[PBE] VTiSe₂Te₂, two-dimensional structure, isotropic in-plane strain of -1%: net magnetic moment = 0.21 μB per atom